Task: estimate the G0W0@ωB97X-D3(BJ)//ωB97X-D3(BJ) result for gaseous GaCl2(SMe) (name: dichloro(methanethiolato)gallium).
Answer: negative of the energy of occupied level 1 relative to vacuum, counted from the highest, degenerate levels grouped 10.0 eV

Task: estimate the G0W0@ωB97X-D3(BJ)//ωB97X-D3(BJ) result for gaseous HfCp2Me2 (name: bis(cyclopentadienyl)dimethylhafnium) (remark: not checked against measurements).
Answer: negative of the energy of occupied level 1 relative to vacuum, counted from the highest, degenerate levels grouped 8.6 eV, negative of the energy of occupied level 2 relative to vacuum, counted from the highest, degenerate levels grouped 8.8 eV, negative of the energy of occupied level 3 relative to vacuum, counted from the highest, degenerate levels grouped 9.1 eV, negative of the energy of occupied level 4 relative to vacuum, counted from the highest, degenerate levels grouped 9.5 eV, negative of the energy of occupied level 5 relative to vacuum, counted from the highest, degenerate levels grouped 12.7 eV and negative of the energy of occupied level 6 relative to vacuum, counted from the highest, degenerate levels grouped 13.0 eV